First-principles data

crystal	symmetry	functional	result
In₂Te	P3̄m1, no. 164	r2SCAN meta-GGA	resistivity rise at 300 K 0.34 % per K; resistivity at 77 K 7.4 μΩ cm; resistivity of 8nm wire along best of three axes at 300 K 52 μΩ cm; current weighted mean free path at 300 K 7.9 nm; Drude lifetime at 300 K 7.5 fs; electronic thermal conductivity by Wiedemann Franz at 300 K 22 W/(m K)
LaTe₂	Pma2, no. 28	PBEsol+SOC	resistivity rise at 300 K 0.34 % per K; resistivity at 77 K 10 μΩ cm; resistivity of 8nm wire along best of three axes at 300 K 59 μΩ cm; current weighted mean free path at 300 K 10 nm; Drude lifetime at 300 K 5.5 fs; electronic thermal conductivity by Wiedemann Franz at 300 K 17 W/(m K)
Au₂InGa₂	P6₃/mmc, no. 194	r2SCAN meta-GGA	resistivity rise at 300 K 0.35 % per K; resistivity at 77 K 2.5 μΩ cm; resistivity of 8nm wire along best of three axes at 300 K 22 μΩ cm; current weighted mean free path at 300 K 11 nm; Drude lifetime at 300 K 9.4 fs; electronic thermal conductivity by Wiedemann Franz at 300 K 61 W/(m K)
NiIrZn₂	P4/mmm, no. 123	r2SCAN meta-GGA	resistivity rise at 300 K 0.35 % per K; resistivity at 77 K 0.88 μΩ cm; resistivity of 8nm wire along best of three axes at 300 K 17 μΩ cm; current weighted mean free path at 300 K 28 nm; Drude lifetime at 300 K 33 fs; electronic thermal conductivity by Wiedemann Franz at 300 K 160 W/(m K)
MgPt5P	P4/mmm	r2SCAN meta-GGA	resistivity rise at 300 K 0.36 % per K; resistivity at 77 K 2.7 μΩ cm; resistivity of 8nm wire along best of three axes at 300 K 31 μΩ cm; current weighted mean free path at 300 K 13 nm; Drude lifetime at 300 K 17 fs; electronic thermal conductivity by Wiedemann Franz at 300 K 49 W/(m K)
NaPt₃B	P6/mmm, no. 191	r2SCAN meta-GGA	resistivity rise at 300 K 0.37 % per K; resistivity at 77 K 1.5 μΩ cm; resistivity of 8nm wire along best of three axes at 300 K 14 μΩ cm; current weighted mean free path at 300 K 18 nm; Drude lifetime at 300 K 21 fs; electronic thermal conductivity by Wiedemann Franz at 300 K 92 W/(m K)
MgNi₂Sn	Fm3̄m, no. 225	PBEsol+SOC	resistivity rise at 300 K 0.35 % per K; resistivity at 77 K 1.6 μΩ cm; resistivity of 8nm wire along best of three axes at 300 K 21 μΩ cm; current weighted mean free path at 300 K 13 nm; Drude lifetime at 300 K 14 fs; electronic thermal conductivity by Wiedemann Franz at 300 K 87 W/(m K)
Sc₃Ir₂PdSn₃	P6̄2m, no. 189	r2SCAN meta-GGA	resistivity rise at 300 K 0.35 % per K; resistivity at 77 K 8.6 μΩ cm; resistivity of 8nm wire along best of three axes at 300 K 36 μΩ cm; current weighted mean free path at 300 K 13 nm; Drude lifetime at 300 K 19 fs; electronic thermal conductivity by Wiedemann Franz at 300 K 15 W/(m K)
Ca₆RhAg₂	P6̄2m, no. 189	r2SCAN meta-GGA	resistivity rise at 300 K 0.35 % per K; resistivity at 77 K 5.2 μΩ cm; resistivity of 8nm wire along best of three axes at 300 K 47 μΩ cm; current weighted mean free path at 300 K 14 nm; Drude lifetime at 300 K 28 fs; electronic thermal conductivity by Wiedemann Franz at 300 K 29 W/(m K)
Ni₆BP₂	P6̄2m, no. 189	r2SCAN meta-GGA	resistivity rise at 300 K 0.39 % per K; resistivity at 77 K 1.6 μΩ cm; resistivity of 8nm wire along best of three axes at 300 K 31 μΩ cm; current weighted mean free path at 300 K 16 nm; Drude lifetime at 300 K 28 fs; electronic thermal conductivity by Wiedemann Franz at 300 K 62 W/(m K)
ScNbB4	Immm	r2SCAN meta-GGA	resistivity rise at 300 K 0.51 % per K; resistivity at 77 K 0.41 μΩ cm; resistivity of 8nm wire along best of three axes at 300 K 30 μΩ cm; current weighted mean free path at 300 K 28 nm; Drude lifetime at 300 K 34 fs; electronic thermal conductivity by Wiedemann Franz at 300 K 92 W/(m K)
CaAuBi	F-43m	PBEsol+SOC	resistivity rise at 300 K 0.35 % per K; resistivity at 77 K 5.5 μΩ cm; current weighted mean free path at 300 K 32 nm; Drude lifetime at 300 K 50 fs; electronic thermal conductivity by Wiedemann Franz at 300 K 28 W/(m K); plasma energy 1.9 eV
LaNiGa₃	I4mm, no. 107	r2SCAN meta-GGA	resistivity rise at 300 K 0.35 % per K; resistivity at 77 K 4.1 μΩ cm; resistivity of 8nm wire along best of three axes at 300 K 38 μΩ cm; current weighted mean free path at 300 K 6.4 nm; Drude lifetime at 300 K 9.2 fs; electronic thermal conductivity by Wiedemann Franz at 300 K 32 W/(m K)
Pt₂CuIn	P4/mmm, no. 123	r2SCAN meta-GGA	resistivity rise at 300 K 0.35 % per K; resistivity at 77 K 1.4 μΩ cm; resistivity of 8nm wire along best of three axes at 300 K 17 μΩ cm; current weighted mean free path at 300 K 22 nm; Drude lifetime at 300 K 25 fs; electronic thermal conductivity by Wiedemann Franz at 300 K 100 W/(m K)
ScAg2	I4/mmm	r2SCAN meta-GGA	resistivity rise at 300 K 0.36 % per K; resistivity at 77 K 1.6 μΩ cm; resistivity of 8nm wire along best of three axes at 300 K 23 μΩ cm; current weighted mean free path at 300 K 19 nm; Drude lifetime at 300 K 27 fs; electronic thermal conductivity by Wiedemann Franz at 300 K 79 W/(m K)
Ti3N	R-3c	r2SCAN meta-GGA	resistivity rise at 300 K 0.41 % per K; resistivity at 77 K 7.7 μΩ cm; resistivity of 8nm wire along best of three axes at 300 K 62 μΩ cm; current weighted mean free path at 300 K 2.0 nm; Drude lifetime at 300 K 7.8 fs; electronic thermal conductivity by Wiedemann Franz at 300 K 9.0 W/(m K)
ScCu₂	I4/mmm, no. 139	r2SCAN meta-GGA	resistivity rise at 300 K 0.36 % per K; resistivity at 77 K 2.1 μΩ cm; resistivity of 8nm wire along best of three axes at 300 K 24 μΩ cm; current weighted mean free path at 300 K 12 nm; Drude lifetime at 300 K 17 fs; electronic thermal conductivity by Wiedemann Franz at 300 K 58 W/(m K)
Nb₂B₃	Cmcm, no. 63	r2SCAN meta-GGA	resistivity rise at 300 K 0.46 % per K; resistivity at 77 K 0.83 μΩ cm; resistivity of 8nm wire along best of three axes at 300 K 19 μΩ cm; current weighted mean free path at 300 K 9.8 nm; Drude lifetime at 300 K 13 fs; electronic thermal conductivity by Wiedemann Franz at 300 K 62 W/(m K)
Ti₄Ge₃Si	P2₁/m, no. 11	r2SCAN meta-GGA	resistivity rise at 300 K 0.39 % per K; resistivity at 77 K 3.1 μΩ cm; resistivity of 8nm wire along best of three axes at 300 K 74 μΩ cm; current weighted mean free path at 300 K 14 nm; Drude lifetime at 300 K 39 fs; electronic thermal conductivity by Wiedemann Franz at 300 K 24 W/(m K)
Ca₂SnGe₂	P4/mbm, no. 127	PBEsol+SOC	resistivity rise at 300 K 0.35 % per K; resistivity at 77 K 6.5 μΩ cm; resistivity of 8nm wire along best of three axes at 300 K 46 μΩ cm; current weighted mean free path at 300 K 5.9 nm; Drude lifetime at 300 K 8.4 fs; electronic thermal conductivity by Wiedemann Franz at 300 K 21 W/(m K)
Mo₃P	I4̄2m, no. 121	r2SCAN meta-GGA	resistivity rise at 300 K 0.37 % per K; resistivity at 77 K 21 μΩ cm; resistivity of 8nm wire along best of three axes at 300 K 130 μΩ cm; current weighted mean free path at 300 K 1.4 nm; Drude lifetime at 300 K 4.6 fs; electronic thermal conductivity by Wiedemann Franz at 300 K 4.9 W/(m K)
Zr₂Mo₂C₃	C2/m, no. 12	r2SCAN meta-GGA	resistivity rise at 300 K 0.43 % per K; resistivity at 77 K 3.3 μΩ cm; resistivity of 8nm wire along best of three axes at 300 K 49 μΩ cm; current weighted mean free path at 300 K 5.2 nm; Drude lifetime at 300 K 9.6 fs; electronic thermal conductivity by Wiedemann Franz at 300 K 23 W/(m K)
La3TiSb5	P63/mcm	r2SCAN meta-GGA	resistivity rise at 300 K 0.35 % per K; resistivity at 77 K 9.5 μΩ cm; resistivity of 8nm wire along best of three axes at 300 K 37 μΩ cm; current weighted mean free path at 300 K 8.6 nm; Drude lifetime at 300 K 11 fs; electronic thermal conductivity by Wiedemann Franz at 300 K 15 W/(m K)
HfGeSe	P4/nmm, no. 129	PBEsol+SOC	resistivity rise at 300 K 0.37 % per K; resistivity at 77 K 3.7 μΩ cm; resistivity of 8nm wire along best of three axes at 300 K 69 μΩ cm; current weighted mean free path at 300 K 19 nm; Drude lifetime at 300 K 31 fs; electronic thermal conductivity by Wiedemann Franz at 300 K 28 W/(m K)
MoB₃	R3̄m, no. 166	r2SCAN meta-GGA	resistivity rise at 300 K 0.54 % per K; resistivity at 77 K 0.91 μΩ cm; resistivity of 8nm wire along best of three axes at 300 K 55 μΩ cm; current weighted mean free path at 300 K 18 nm; Drude lifetime at 300 K 28 fs; electronic thermal conductivity by Wiedemann Franz at 300 K 38 W/(m K)
Mg₈Rh₄B	Fd3̄m, no. 227	r2SCAN meta-GGA	resistivity rise at 300 K 0.37 % per K; resistivity at 77 K 5.3 μΩ cm; resistivity of 8nm wire along best of three axes at 300 K 54 μΩ cm; current weighted mean free path at 300 K 6.6 nm; Drude lifetime at 300 K 11 fs; electronic thermal conductivity by Wiedemann Franz at 300 K 23 W/(m K)
LaPd₂Al₃	P6/mmm, no. 191	r2SCAN meta-GGA	resistivity rise at 300 K 0.36 % per K; resistivity at 77 K 2.5 μΩ cm; resistivity of 8nm wire along best of three axes at 300 K 27 μΩ cm; current weighted mean free path at 300 K 9.0 nm; Drude lifetime at 300 K 10 fs; electronic thermal conductivity by Wiedemann Franz at 300 K 47 W/(m K)
Cu₈Si	I4/mmm, no. 139	r2SCAN meta-GGA	resistivity rise at 300 K 0.37 % per K; resistivity at 77 K 0.72 μΩ cm; resistivity of 8nm wire along best of three axes at 300 K 12 μΩ cm; current weighted mean free path at 300 K 18 nm; Drude lifetime at 300 K 18 fs; electronic thermal conductivity by Wiedemann Franz at 300 K 150 W/(m K)
Sc₃IrZn₃Ge₂	P6̄2m, no. 189	r2SCAN meta-GGA	resistivity rise at 300 K 0.36 % per K; resistivity at 77 K 8.8 μΩ cm; resistivity of 8nm wire along best of three axes at 300 K 78 μΩ cm; current weighted mean free path at 300 K 5.1 nm; Drude lifetime at 300 K 9.4 fs; electronic thermal conductivity by Wiedemann Franz at 300 K 14 W/(m K)
Zr₆Bi₂P	P6̄2m, no. 189	PBEsol+SOC	resistivity rise at 300 K 0.36 % per K; resistivity at 77 K 26 μΩ cm; resistivity of 8nm wire along best of three axes at 300 K 110 μΩ cm; current weighted mean free path at 300 K 1.9 nm; Drude lifetime at 300 K 6.6 fs; electronic thermal conductivity by Wiedemann Franz at 300 K 4.7 W/(m K)
MoSi2-type Ti₂Pd	-	r2SCAN meta-GGA	resistivity rise at 300 K 0.37 % per K; resistivity at 77 K 2.4 μΩ cm; resistivity of 8nm wire along best of three axes at 300 K 26 μΩ cm; current weighted mean free path at 300 K 7.8 nm; Drude lifetime at 300 K 15 fs; electronic thermal conductivity by Wiedemann Franz at 300 K 47 W/(m K)
Hf₄CN₃	Pm3̄m, no. 221	r2SCAN meta-GGA	resistivity rise at 300 K 0.42 % per K; resistivity at 77 K 1.8 μΩ cm; resistivity of 8nm wire along best of three axes at 300 K 23 μΩ cm; current weighted mean free path at 300 K 6.3 nm; Drude lifetime at 300 K 5.9 fs; electronic thermal conductivity by Wiedemann Franz at 300 K 50 W/(m K)